| Crystal | Space group | Method | Result |
|---|---|---|---|
| Ag6AuF12 | P-1 | DFT-r2SCAN | elastic constant (C11) 79.1 GPa; elastic constant (C12) 39.2 GPa; elastic constant (C13) 47.5 GPa; elastic constant (C22) 49.2 GPa; elastic constant (C23) 36.5 GPa; elastic constant (C33) 68.1 GPa |
| CuRu2Zr3 | P4/mmm | DFT-r2SCAN | volume 17 Å³ per atom |
| CmH2Br | R-3m | r²SCAN+rVV10 | distance to the next valence band of its spin 0.98 eV |
| AuTaTi | P4/nmm | DFT-r2SCAN | interband ε2 (3 eV) 15; interband ε2 (5 eV) 11 |
| CuAgAs2Se4 | Fmm2 | DFT-HSE06 | calculated band gap 0.0 eV |
| AlK3As2 | P-1 | r²SCAN+rVV10 | elastic constant (C45) 0.0 GPa; elastic constant (C46) -1.1 GPa; elastic constant (C56) -2.5 GPa |
| Cu3POSe3 | Cm | GW (G₀W₀@r²SCAN) | quasiparticle weight at valence top 0.72; quasiparticle weight at conduction bottom 0.76 |
| BaIr4Ge6 | I-42m | DFT-r2SCAN | permittivity at 633 nm (ε1) 17; permittivity at 633 nm (ε2) 17 |